DFT results

Task: estimate the r2SCAN+SOC result for holes in Li(NH3)I (Cmc21, #36).
Answer: Seebeck coefficient α for a doping density of 1e+18/cm³ at 600 K 723 uV/K, Seebeck coefficient α for a doping density of 1e+19/cm³ at 600 K 525 uV/K, Seebeck coefficient α for a doping density of 1e+20/cm³ at 600 K 329 uV/K and Seebeck coefficient α for a doping density of 1e+21/cm³ at 600 K 151 uV/K

Q: What does HSE06+SOC give for electrons in Bi2ZnZrO6 (R3, #146)?
A: The Seebeck coefficient α for a doping density of 1e+18/cm³ at 300 K is -550 uV/K, the Seebeck coefficient α for a doping density of 1e+19/cm³ at 300 K is -353 uV/K, the Seebeck coefficient α for a doping density of 1e+20/cm³ at 300 K is -169 uV/K and the Seebeck coefficient α for a doping density of 1e+21/cm³ at 300 K is -48 uV/K.

Q: What does r2SCAN give for BaCaCuO3 (C2/m, #12)?
A: The one-dimensional r.m.s. amplitude of vibration of barium atoms at 0 K is 0.035 Å, the one-dimensional r.m.s. amplitude of vibration of calcium atoms at 0 K is 0.048 Å, the one-dimensional r.m.s. amplitude of vibration of copper atoms at 0 K is 0.039 Å and the one-dimensional r.m.s. amplitude of vibration of oxygen atoms at 0 K is 0.060 Å.

Q: What does r2SCAN give for ZnInF6 (R-3) (at 300 K)?
A: The frequency at 50% cumulative lattice thermal conductivity is 48 cm^-1 and the frequency at 90% cumulative lattice thermal conductivity is 142 cm^-1.

Q: What does r2SCAN+SOC give for BeSiAsP (Cc, #9)?
A: The Seebeck coefficient along the maximum-conductivity direction at zero doping and T = 600 K is -48 uV/K, the Seebeck coefficient along the maximum-conductivity direction at zero doping and T = 900 K is -19 uV/K, the 600 K undoped thermopower along the axis of second-highest σ is -137 uV/K, the 900 K undoped thermopower along the axis of second-highest σ is -78 uV/K, the intrinsic S at T = 600 K along the principal axis with the smallest σ is -187 uV/K and the intrinsic S at T = 900 K along the principal axis with the smallest σ is -61 uV/K.

Q: What does r2SCAN+SOC give for Au3NbTe2Se2 (Cmm2, #35) (remark: The undoped crystal's own electrons and holes change the coefficient by 10 μV/K or more up to 10¹⁸ per cm³ at 900 K, and the second set's often at heavier doping and lower temperature too. Those values hang on the gap, and on giving electrons and holes the same relaxation time. r2SCAN usually makes a gap too narrow. HSE06 gives these bands a gap of 1.46 eV)?
A: The intrinsic a-axis conductivity normalised by the relaxation time τ at 600 K is 0.00023 ×10¹⁸ per Ω m s, the intrinsic a-axis conductivity normalised by the relaxation time τ at 900 K is 0.013 ×10¹⁸ per Ω m s, the σ_b/τ (undoped, 600 K) is 0.00015 ×10¹⁸ per Ω m s, the σ_b/τ (undoped, 900 K) is 0.0099 ×10¹⁸ per Ω m s, the σ_c/τ (undoped, 600 K) is 0.00016 ×10¹⁸ per Ω m s and the σ_c/τ (undoped, 900 K) is 0.0094 ×10¹⁸ per Ω m s.

Task: estimate the r2SCAN result for CaB5O7F3 (Cmc21, #36).
Answer: highest polar longitudinal optical phonon frequency 1500 cm^-1

Q: What does r2SCAN give for ZnIn2Se3S (P1, #1)?
A: The RMS displacement per Cartesian direction of S atoms at 0 K is 5.3 pm, the RMS displacement per Cartesian direction of S atoms at 300 K is 11.1 pm, the RMS displacement per Cartesian direction of Zn atoms at 0 K is 4.9 pm, the RMS displacement per Cartesian direction of Zn atoms at 300 K is 12.0 pm, the RMS displacement per Cartesian direction of Se atoms at 0 K is 4.4 pm and the RMS displacement per Cartesian direction of Se atoms at 300 K is 10.9 pm.

Task: estimate the r2SCAN+rVV10 result for ordered Hg0.25Zn0.75Te (Pmn21, #31).
Answer: phonon free energy F_ph(50 K) 20 meV per atom, phonon free energy F_ph(100 K) 13 meV per atom, phonon free energy F_ph(200 K) -16 meV per atom, phonon free energy F_ph(298 K) -56 meV per atom, phonon free energy F_ph(600 K) -223 meV per atom and phonon free energy F_ph(1000 K) -504 meV per atom

Task: estimate the r2SCAN result for Ca6PtO8 (Fm-3m, #225).
Answer: specific heat at constant volume at 298 K 0.539 kJ/(kg K)

Q: What does HSE06+SOC give for electrons in BeZnSn2As4 (I-4, #82)?
A: The Seebeck coefficient α for a doping density of 1e+18/cm³ at 600 K is -465 uV/K, the Seebeck coefficient α for a doping density of 1e+19/cm³ at 600 K is -283 uV/K, the Seebeck coefficient α for a doping density of 1e+20/cm³ at 600 K is -147 uV/K and the Seebeck coefficient α for a doping density of 1e+21/cm³ at 600 K is -87 uV/K.

Q: What does r2SCAN+rVV10 give for InGaAsP (R3m, #160) (at T = 300 K)?
A: The lattice thermal conductivity κ_L is 22 W m-1 K-1, the lattice thermal conductivity κ_l in the absence of isotopic disorder is 22 W m-1 K-1, the κ_L at 100 nm grain size is 8.3 W m-1 K-1, the lattice thermal diffusivity α_L is 14 mm²/s, the heat capacity at constant volume (C_v) is 1.59 MJ/(m³ K) and the anharmonic phonon line width in % of frequency (heat-capacity-weighted average) is 1.0.

Task: estimate the r2SCAN result for tellurium trioxide (TeO3) (P6322, #182) (at T = 600 K).
Answer: median phonon mean free path for heat conduction 45 nm, median velocity of the phonons responsible for heat conduction 3.8 km/s and median lifetime of the phonons responsible for heat conduction 10 ps

Task: estimate the r2SCAN result for LiSr2CoN2 (P42/mnm, #136) (at T = 300 K).
Answer: κ_L,a 10 W m-1 K-1, κ_L along b 10 W m-1 K-1 and κ_ph ∥ c 6.6 W m-1 K-1

Q: What does PBEsol+SOC give for Ni2PdSb6 (P-31m, #162)?
A: The resistivity ρ at 300 K is 22.0 μΩ·cm.

Task: estimate the r2SCAN result for CuZnGaSe3 (Cm).
Answer: electron Fröhlich coupling constant 0.182, electron polaron binding energy E_p 5.3 meV, polaronic electron mass 0.093 m₀, hole Fröhlich coupling constant 0.452, E_b (hole polaron) 13 meV and effective longitudinal optical phonon frequency 29 meV